Computed values

r2SCAN, at 300 K with vibrations predicts that triclinic FeSi$_4$P$_4$ (P1) has a mean atomic volume at T = 300 K (r²SCAN, lattice vibrations included) of 16.04 Å^3/atom.
DFT (PBEsol) predicts that MgIn7Nb8F48 (R-3) has a G of 4 GPa and a modulus of elasticity of 9 GPa.
DFT (PBEsol) predicts that tetragonal SnHfY (P4/nmm) has a surface energy weighted by Wulff facet area fractions of 1.19 J/m^2, a proportion of the equilibrium particle surface occupied by the dominant facet type of 39 %, a flatness of the Wulff construction of 1.7, an elongation of the equilibrium morphology of 1, a sphericity Ψ of the equilibrium particle shape of 0.88 and a 5 nm particle formation energy of -0.348 eV atom⁻¹.
r2SCAN meta-GGA gives hexagonal GaZnLa (P6$_3$/mmc) a volumetric mass density of 6.47 g cm⁻³, an energy above the convex hull of competing phases of 24 meV atom⁻¹, an atomization energy per atom of 3.35 eV atom⁻¹ and a density of states at the Fermi level of 0.38 per eV per atom.
r2SCAN meta-GGA predicts that Ag16InAl7B8O32 (I-4) (temperature: 300, carriers: holes, doping: 19) has an AMSET peak σS² along the most favorable axis divided by σS² along the least favorable axis at equal p-type doping and 300 K of 2.1, a maximum p-type thermoelectric figure of merit at 300 K (assumed κ$_L$) of 0.03, a DP constant for holes of 3.4 eV, an ε$_{inf}$ specified in the AMSET settings of 4.3, an ε$_{static}$ as supplied to AMSET of 10.7 and an effective polar phonon frequency in energy units of 41 meV.
TDDFT on the F centre (PBE0, in an embedded cluster) predicts that rhombohedral NaKCl$_2$ (R$\bar{3}$m) has an average TD-DFT excitation energy of the F-center absorption band of 2.68 eV, a position of the lowest-energy component of the F-center band from time-dependent DFT of 2.68 eV and a F-center band splitting (TDDFT) of 0.00 eV.
r2SCAN meta-GGA gives the chalcopyrite CaGeN$_2$ (110) surface a surface energy of 1.47 J/m^2.
r2SCAN+rVV10 gives monoclinic Ga$_2$Au$_2$Te$_3$Se (C2) a theoretical band gap E$_g$ of 0.00 eV.
r2SCAN+rVV10 predicts that alpha-Al$_2$SrO$_4$ has a net spin moment of 0.00 μB per atom.
r2SCAN+rVV10 predicts that triclinic OsCd$_8$Hg$_3$Te$_{12}$ (P1) has a G of 12 GPa and a modulus of elasticity of 33 GPa.
r2SCAN meta-GGA gives rhombohedral Ir$_3$La (R$\bar{3}$m) a volume per atom of 18.5 Å^3/atom.
r2SCAN meta-GGA gives monoclinic Zn$_3$Rb$_2$O$_4$ (C2/c) a volume per atom of 15.5 Å^3/atom.
r2SCAN+rVV10 predicts that rhombohedral SbAsTeSe$_2$ (R3m) has a volumetric mass density of 5.97 g cm⁻³, an energy above the convex hull of competing phases of 6 meV atom⁻¹ and an atomization energy per atom of 2.92 eV atom⁻¹.
r2SCAN meta-GGA gives trigonal GaPd$_3$Sc$_2$ (P$\bar{3}$m1) a G of 15 GPa and a modulus of elasticity of 43 GPa.
r2SCAN+rVV10 predicts that tetragonal YbCs$_2$Cl$_4$ (I4/mmm) has a volumetric mass density of 3.97 g cm⁻³, an energy above the convex hull of competing phases of 6 meV atom⁻¹ and an atomization energy per atom of 3.82 eV atom⁻¹.
HSE06 hybrid DFT predicts that monoclinic Zn$_2$As$_2$O$_7$ (C2/m) has a theoretical band gap E$_g$ of 4.21 eV.
r2SCAN meta-GGA predicts that the (11-20) surface of In2TeO6 (P321) has a surface energy of 1.34 J/m^2.
r2SCAN meta-GGA gives the (221) surface of L12 Pt3Sn (Pm-3m) a work function of 4.89 eV.
r2SCAN+U gives Sr3Fe2(SeO3)6 (R-3c) a net spin moment of 0.00 μB per atom.
r2SCAN+rVV10 predicts that orthorhombic Zn$_2$CdSe$_2$S (Cmc2$_1$) has a G of 24 GPa and a modulus of elasticity of 65 GPa.
r2SCAN meta-GGA predicts that MnGeO$_3$ ilmenite has a volumetric mass density of 5.60 g cm⁻³, an energy above the convex hull of competing phases of -11 meV atom⁻¹ and an atomization energy per atom of 5.02 eV atom⁻¹. Experiment gives MnGeO3 (orthopyroxene (enstatite type), Pbca) a density of 4.777 g/cm³ (X-ray lattice constants).
HSE06 hybrid DFT gives tetragonal Mg$_3$Tl$_4$F$_{10}$ (I4/mmm) a theoretical E$_g$^dir of 4.65 eV.
HSE06 hybrid DFT predicts that monoclinic K$_2$TeS$_3$ (P2$_1$/c) has a theoretical E$_g$^dir of 3.28 eV.
r2SCAN meta-GGA gives rhombohedral TaAl$_{31}$O$_{48}$ (R3) a volumetric mass density of 4.29 g cm⁻³, an energy above the convex hull of competing phases of 50 meV atom⁻¹ and an atomization energy per atom of 6.43 eV atom⁻¹.